Computed values

With PBEsol, we obtain for intermetallic TaRh (No. 10) a density of electronic states g(E) within roughly 0.2 eV on either side of the Fermi level of 0.948 states/eV per atom, an arithmetic mean of the Voigt and Reuss shear moduli of 48.27 GPa, a VRH Young's modulus of 136.3 GPa, an orientationally averaged unscreened plasma frequency of 5.361 eV, a direction-averaged ρλ of 7.523 10⁻¹⁶ Ω m² and an energy relative to the P4/mmm phase of 23.20 meV atom⁻¹.